{"formula": "pristine (0001) facet of α-phase Al2O3", "case": "surface Al atom (bonded to 3 O, and to C of the adsorbate; 0.4 Å above the adsorbate-free surface's top heavy atom; one of 2 alike) beside intact adsorbed AlMe2Cl, coverage 0.73 per nm²", "xc": "r2SCAN+rVV10", "shortest Al–O bond [Å]": 1.71, "max. Al-O bond distance [Å]": 1.79, "length of the Al-C bond to the adsorbed species [Å]": 2.11}